Computed values

HSE06 gives CoZnNaH₆ [P312, No. 149] a calculated electronic band gap of 2.8 eV. r²SCAN+rVV10 predicts that ReVSe₄ [Cm, No. 8] (external pressure of 6 GPa) has a calculated electronic band gap of 0.0 eV.